Computed values

[r2SCAN+rVV10] α-cristobalite SiO₂(101) surface with 4.9 single silanol groups per nm², band of the Si-O stretch of OH bonded to Si (mixed with the bend of OH bonded to Si; motion of the slab's own bonds; the higher in wavenumber of 2 such; 2 modes per cell) at the reacting site after the step Hf-O-H* + SiMe3(NMe2) → Hf-O-SiMe3* + HNMe2 (earlier: HfCl4 binds at O-H and loses Cl as HCl, then H2O replaces the grafted group's Cl with OH, releasing HCl (three times)), in-plane cell area of 1.6 nm² (remark: such values missed their lab check in r2SCAN+rVV10; the product may have lower forms): intensity-weighted band centre (harmonic) = 953 1/cm